DFT results

Within PBEsol, TiW2Nb3C3 in R3 is found to have an E_form of -0.48 eV per atom.

Within HSE06, AgAlSe2O8 in C2/m is found to have an E_form of -1.12 eV per atom.

Within PBEsol, Ca3Ag2Al in P4/mmm is found to have an E_form of -0.26 eV per atom.

Within LDA, HfNiSn in No. 194 (remark: doubtful: it includes the strain energy of another functional's geometry) is found to have an E_form of -0.47 eV per atom.